Q: What does r²SCAN give for dimolybdenum nitride (No. 141) (remark: not checked against measurements)?
A: The bulk ballistic G/A along [010] (T = 300 K) is 0.922 ×10¹⁵ S/m².

Q: What does CCSD(T)//PBE0-D3(BJ) give for the gas-phase reaction Al(NHMe)3 → Al(NHMe)2 + NHMe (remark: not checked against measurements)?
A: The bond dissociation energy at 298 K (as an enthalpy) is 411.7 kJ mol⁻¹.

Task: estimate the DFT-LDA result for Hf0.5Zr0.5O2:Ge (Pca2₁, Ge on 6.25% of cation sites) (clamped to the polar phase's (001) plane at +1% biaxial strain, in its own lowest orientation, one quasi-random Hf15Zr15Ge2O64 cell) (remark: not checked against measurements).
Answer: total energy relative to the ferroelectric orthorhombic (Pca2_1) film -4.5 meV per formula unit

Task: estimate the CCSD(T)//PBE0-D3(BJ) result for the gas-phase reaction RuCp(dmpd) + NH3 → RuCp(NH2) + Hdmpd (dmpd: 2,4-dimethylpentadienyl) (remark: not checked against measurements; the saddle lies below the separated products; the barrier from the reactants' complex may be much higher).
Answer: enthalpy of activation at 298 K (one step, relative to separated reactants) 104.4 kJ mol⁻¹